When near-interfacial V_O defect with one F atom added, a-Al2O3 on a-In3GaZn2O8 (0.4 angstroms inside the Al2O3 (amorphous) from interface 1) is calculated with DFT-r2SCAN (remark: one site in one model; a lower structure may be missing; not checked against measurements), the EB, positive when bound, relative to interstitial F 4.8 Å deep in amorphous Al2O3, EF = E_VBM of amorphous In3GaZn2O8 is 1.20 eV, the binding energy (positive if bound) relative to interstitial F 4.8 Å into the amorphous Al2O3, Fermi level at mid-gap of amorphous In3GaZn2O8 is 1.20 eV and the fluorine binding energy with respect to interstitial F 4.8 Å into amorphous Al2O3 (positive = bound), Fermi level at the conduction-band minimum of amorphous In3GaZn2O8 is 1.20 eV.